Calculated properties

compound, symmetry, case, theory, remark, result
ZrIr2Zn, Fm-3m, "neutral Zn-on-Ir antisite defect, pure-element reservoirs, 32-atom supercell", N12, doubtful: it includes the strain energy of another functional's geometry, formation energy 1.24 eV
SrMg2P2O8, P-3, "(10-11) surface, 11.8 Å film", rMS-RPBEl, -, CBM depth below vacuum 1.30 eV
NiBi2, Pa-3, -, DFT (PBEsol), -, DOS within ~0.4 eV of E_F 0.517 states/eV per atom
TlHBr2, -, "(100) surface slab, ~7 Å thick, indexed on the ordered crystal's axes, outermost Br replaced by I", BEEF-vdW, -, CBM depth below vacuum 3.31 eV
MgAg3, P6_3/mmc, "(0001) slab, 9.5-Å-thick slab", r2SCAN+SOC, -, work function Φ 4.31 eV
Ni2AuZn, P4/mmm, "Hg substituting for Zn, 1-in-8 replacement", DFT (PBEsol), -, DOS within ~0.4 eV of E_F 1.030 states/eV per atom; spin polarisation near the Fermi level -24.08 %; total magnetization of the cell 3.638 μB; max. atomic spin moment m_s 0.254 μB
Cd3Zn2S2Te3, Imm2, "(100) slab, 8.6-Å-thick slab", HSE06 hybrid DFT, -, calculated band gap E_g 1.97 eV
CdZn2Te3, P3m1, "I substituting for Te (site 1 of 6), 1-in-18 replacement", AK13, -, calculated width of the largest electronic gap close to E_F 1.639 eV; calculated ε(lowest unoccupied) − ε(highest occupied) 0.000 eV
chalcopyrite AgAlS2, -, "W substituting for Al, 1-in-10 replacement", HSE06 hybrid DFT, -, "unit cell dimension a 5.738 Å; cell parameter along the c axis 10.47 Å; ⟨d_NN⟩ (dopant site, 4-fold coordination) 2.321 Å; change in average atomic volume 0.633 %"
Al3PAsSb, C222_1, -, DFT (PBEsol), doubtful, ⟨ε_∞⟩ 10.27; directionally averaged long-wavelength refractive index 3.205
As2O3, C2, "atomically thin sheet, 1 monolayer", rVV10, -, energy of cleavage 0.25 J m-2
Li2MgCoN2, R3m, -, r2SCAN meta-GGA, not the ground state, total magnetic moment per atom 0.50 μB per atom
SiSe, Cmc2_1, "atomically thin sheet, 2 monolayers", DFT-LDA, -, calculated band gap E_g 0.56 eV
Si2CGe, Pmc2_1, "neutral Si vacancy (site 4 of 4), 32-atom simulation cell", DFT-LDA, -, DOS within ~0.4 eV of E_F 0.202 states/eV per atom
BaIn2Te4, P4/nbm, "(101) slab, 10.9-Å-thick slab", r2SCAN+D4, -, ionisation energy 5.39 eV
Mg3WN3, Cmcm, "(001) slab, 8.9-Å-thick slab", HSE06 hybrid DFT, -, calculated band gap E_g 0.00 eV